Simulation summary

| crystal | symmetry | case | experimental value | method | result |
|---|---|---|---|---|---|
| (111)-oriented L12 zirconium trialuminide surface | - | - | ZrAl3 (phase not stated): work function = 3.31 eV (1400 K, approximate) | r²SCAN | work function φ 4.39 eV |
| Ta2Pd3Se8 | Pbam | (110) surface | - | r²SCAN | E_vac − E_VBM 5.47 eV |
| NaNb3O8 | P21/c | - | - | HSE06 | ε_∞ 4.51; wavenumber of the lowest optical phonon at the Γ point 57 cm⁻¹; top of the phonon spectrum at Γ with the LO–TO correction applied 941 cm⁻¹ |
| Ca2Ga3Ge | Pmm2 | - | - | r²SCAN | hyperbolic bandwidth 0.00 eV; chroma 9; lightness L* 75.6; CIELAB red–green component -9; b* 2; lowest principal plasma energy 3.25 eV |
| In2 La4 O1 | I4/mmm | - | - | PBEsol | cell volume per atom 28.7 Å³ per atom |
| CdAs₂O₆ (cadmium metaarsenate) | P-31m | - | - | HSE06 | computed direct band gap 4.64 eV |
| chalcopyrite AgGaSe2 | I-42d | - | - | at 0 K, r²SCAN | maximum r_ij^S 4.76 pm/V; maximum ratio of clamped n³r to the dielectric constant in the field direction 9.70 pm/V; n³r^S in the optimum orientation 102.9 pm/V |
| Bi1 In1 Se3 | P2₁/m | - | - | r²SCAN+rVV10 | cell volume per atom 27.9 Å³ per atom |
| (001)-oriented Hg1 Tm2 surface | Pnma | - | - | r²SCAN+rVV10 | surface energy 1.58 J/m2 |
| ordered Ge₀.₂₅Si₀.₇₅ | P-4m2 | - | - | r²SCAN with independent particles and G0W0's gap | spread of the absorption onset energy E_onset between polarisations 0.15 eV; electronic contribution to the relative permittivity at the independent-particle level 11.24; maximum theoretical power conversion efficiency (PCE) of a solar absorber layer 500 nm thick 7.3 %; optical absorption coefficient α at 589 nm 0.36 per μm |
| Nb3 Se2 | I4/mmm | - | - | PBEsol | ρ(300 K) for 8 nm × 8 nm wire 28.8 μΩ·cm |
| zinc-blende gallium(III) arsenide | F-43m | - | electronic permittivity = 10.9 (300 K) | r²SCAN | clamped-ion permittivity ε_∞ computed with the r2SCAN functional 11.48 |